Simulation summary

| Crystal | Case | Theory | Remark | Ligand-uptake reaction energy [eV] |
|---|---|---|---|---|
| fluorinated (-111)-oriented slab of monoclinic HfO2 with 18.3 × 10¹⁴ fluorine atoms per cm² | reaction Hf(C2H5)3* + F* + Zn(C2H5)2(g) → Hf(C2H5)4* + ZnF(C2H5)(g) at a top Hf atom (originally bonded to 6 F; already out on the surface, 6.3 Å from its lattice site), in a rebuilt form of the surface, 1.31 nm² cell | ωB97M-V//r2SCAN+rVV10 | not checked against measurements; includes a rearrangement of the surface; the surface has many rebuilt forms, and lower ones may exist; the surface is metastable, as it has a lower form | 2.07 |
| AgCl(100) surface | reaction Ag* + Cl* + C2H6(g) → Ag(C2H5)* + HCl(g) at a top Ag atom (originally bonded to 4 Cl), 1.81 nm² cell | RPBE//r2SCAN+rVV10 | not checked against measurements; a state may be metastable; the whole slab distorted, so it may not be the real surface | 1.57 |
| (01-12) surface of α-AlF3 at its hexacoordinate site | reaction Al(hfac)* + F* + Hhfac(g) → Al(hfac)2* + HF(g) at a top Al atom (originally bonded to 6 F), 1.92 nm² cell | ωB97M-V//r2SCAN+rVV10 | not checked against measurements; a state may be metastable | 0.08 |
| GaF3(01-12) at its fivefold site | reaction Ga(tfac)* + F* + Htfac(g) → Ga(tfac)2* + HF(g) (tfac = trifluoroacetylacetonate) at a top Ga atom (originally bonded to 5 F), 2.01 nm² cell | RPBE//r2SCAN+rVV10 | not checked against measurements; a state may be metastable | 1.78 |
| ScF3(100) surface at its five-coordinated site | reaction Sc(CF3COO)* + F* + CF3COOH(g) → Sc(CF3COO)2* + HF(g) at a top Sc atom (originally bonded to 5 F), 1.62 nm² cell | ωB97M-V//r2SCAN+rVV10 | not checked against measurements; a state may be metastable; includes a rearrangement of the surface | -0.20 |
| SnF4(001) | reaction Sn(OCH3)2* + F* + Si(CH3)3(OCH3)(g) → Sn(OCH3)3* + SiF(CH3)3(g) at a top Sn atom (originally bonded to 6 F), 1.65 nm² cell | RPBE//r2SCAN+rVV10 | not checked against measurements | -0.13 |
| GaN(0001), with three Cl for every four top Ga atoms | reaction Ga* + Cl* + H(Me2amd)(g) → Ga(Me2amd)* + HCl(g) (Me2amd = N,N'-dimethylacetamidinate) at a top Ga atom (originally bonded to 3 N and 2 Cl), 1.05 nm² cell | RPBE//r2SCAN+rVV10 | not checked against measurements; the polar slab has an unscreened field | 1.87 |
| β-ZrF4(-111) | reaction Zr(NMe2)3* + F* + Ga(NMe2)3(g) → Zr(NMe2)4* + GaF(NMe2)2(g) at a top Zr atom (originally bonded to 6 F), 1.80 nm² cell | rev-vdW-DF2//r2SCAN+rVV10 | not checked against measurements; a state may be metastable | 0.50 |
| ZrF4 in amorphous form | reaction Zr(NH3)* + NH3(g) → Zr(NH3)2* at a top Zr atom (originally bonded to 6 F), 1.39 nm² cell | rev-vdW-DF2//r2SCAN+rVV10 | not checked against measurements; one site of one small amorphous model | -1.22 |
| clean CoO(100) surface | reaction CoCl2* + PMe3(g) → CoCl2(PMe3)* at a top Co atom (originally bonded to 5 O), 1.42 nm² cell | HSE06-D3(BJ)//r2SCAN+rVV10 | not checked against measurements; includes a rearrangement of the surface | -1.12 |
| bare rutile SnO2(110) | reaction Sn(OiPr)3* + iPrOH(g) → Sn(OiPr)4* + H* (on O) at a top Sn atom (originally bonded to 5 O), 1.29 nm² cell | RPBE//r2SCAN+rVV10 | not checked against measurements; a state may be metastable; sensitive to the slab's thickness | 0.73 |
| LaCl3(10-10) surface | reaction La(HCOO)* + Cl* + HCOOH(g) → La(HCOO)2* + HCl(g) at a top La atom (originally bonded to 8 Cl), 1.96 nm² cell | r2SCAN+rVV10 | not checked against measurements | -0.08 |
| MnCl2(10-14) | reaction MnBr* + Cl* + HBr(g) → MnBr2* + HCl(g) at a top Mn atom (originally bonded to 5 Cl), 1.58 nm² cell | HSE06-D3(BJ)//r2SCAN+rVV10 | not checked against measurements | -0.16 |
| bare bixbyite In2O3(111) surface | reaction InCl3(PEt3)* + PEt3(g) → InCl3(PEt3)2* at a top In atom (originally bonded to 5 O), 1.78 nm² cell | HSE06-D3(BJ)//r2SCAN+rVV10 | not checked against measurements; a state may be metastable | -1.14 |
| HfF4(100) with a single extra HfF4 formula unit | reaction Hf* + F* + HNMe2(g) → Hf(NMe2)* + HF(g) at the added Hf atom (originally bonded to 6 F), 1.52 nm² cell | RPBE//r2SCAN+rVV10 | not checked against measurements | 1.11 |
| CuCl2(001) surface | reaction Cu* + Cl* + Htfac(g) → Cu(tfac)* + HCl(g) (tfac = trifluoroacetylacetonate) at a top Cu atom (originally bonded to 4 Cl), 1.67 nm² cell | r2SCAN+rVV10 | not checked against measurements; a lower magnetic state may exist | 1.26 |